Simulation summary

compound & space group & case & functional & remark & result \\
\hline
Al4N2PAs & Amm2 & - & HSE06 & - & density of states within about 0.4 eV of the Fermi level 0.061 states/eV per atom \\
MgFePdPt & Pmmm & m/n superlattice, m = 1, n = 1 & TPSS & - & density of states within about 0.4 eV of the Fermi level 0.556 states/eV per atom; spin polarisation near the Fermi level -58.84 %; largest spin moment on one atom 3.208 μB \\
ordered Ba$_{2}$Zn$_{0.5}$Cd$_{0.5}$ & P4/nmm & m/n superlattice, m = 2, n = 2 & TASK & - & density of states within about 0.4 eV of the Fermi level 0.829 states/eV per atom \\
Ca$_{2}$Pt$_{2}$Cd & Immm & - & optB88-vdW & - & density of states within about 0.4 eV of the Fermi level 0.394 states/eV per atom \\
Ba2SnPbO6 & P4/mmm & 1 + 1 superlattice & r²SCAN-L & - & density of states within about 0.4 eV of the Fermi level 0.349 states/eV per atom \\
ScNiZn & Imma & - & PBEsol & - & density of states within about 0.4 eV of the Fermi level 0.798 states/eV per atom \\
Nb2NiRu & Pmma & 4 + 4 superlattice & SG4 & - & density of states within about 0.4 eV of the Fermi level 1.034 states/eV per atom \\
TiPdNiAl & F-43m & - & r2SCAN & - & density of states within about 0.4 eV of the Fermi level 0.730 states/eV per atom \\
Cd$_{4}$Ag & I4/m & - & r2SCAN & - & density of states within about 0.4 eV of the Fermi level 0.328 states/eV per atom \\
MnCr & Pm-3m & m/n superlattice, m = 1, n = 1 & r2SCAN & doubtful & density of states within about 0.4 eV of the Fermi level 0.750 states/eV per atom; spin polarisation near the Fermi level -5.94 %; largest spin moment on one atom 3.791 μB \\
NdPt$_{2}$Ge$_{2}$ & I4/mmm & - & PBEsol & - & density of states within about 0.4 eV of the Fermi level 1.865 states/eV per atom; spin polarisation near the Fermi level 62.42 %; largest spin moment on one atom 3.096 μB \\
ordered Nb$_{2}$Se$_{1.5}$S$_{1.5}$ & P-1 & m/n superlattice, m = 2, n = 2 & HSEsol+SOC & doubtful: the cells may differ in a second way, such as a distortion that only some of them made, so their differences needn't come from the stated change & density of states within about 0.4 eV of the Fermi level 0.301 states/eV per atom \\
SrCaAu2Bi2 & P3m1 & 1 + 1 superlattice & WC & - & density of states within about 0.4 eV of the Fermi level 0.144 states/eV per atom \\
PrTiGe & P4/nmm & - & r²SCAN+SOC & - & density of states within about 0.4 eV of the Fermi level 1.447 states/eV per atom; largest spin moment on one atom 2.118 μB; largest orbital moment on one atom, in size 0.570 μB \\
Hf2Zr2CuZnGa2 & R-3m & 2 + 2 superlattice & PBEsol & - & density of states within about 0.4 eV of the Fermi level 0.662 states/eV per atom \\
TiVB$_{2}$ & P2$_{1}$/m & m/n superlattice, m = 4, n = 4 & SCAN+rVV10 & - & density of states within about 0.4 eV of the Fermi level 0.431 states/eV per atom \\